DFT results

With PBEsol, we obtain for Ru<sub>3</sub>Co<sub>2</sub>Cu in P3m1 a calculated density of 10.92 g cm⁻³, a mean nearest-neighbour distance of 2.506 Å, a unit-cell parameter a of 2.631 Å, a lattice parameter c of 12.30 Å and an average distance from Cu to its 12 nearest neighbors of 2.605 Å.
With r2SCAN+D3(BJ), we obtain for ZrSnPt<sub>2</sub>S<sub>2</sub>Se<sub>6</sub> in Pm (periodic 1/1 multilayer) a calculated density of 6.860 g cm⁻³, a mean nearest-neighbour distance of 2.500 Å, a unit-cell parameter a of 6.292 Å, a length of lattice vector b of 3.723 Å, a lattice parameter c of 11.95 Å and a ∠(a, c) of the conventional cell of 100.2 degrees.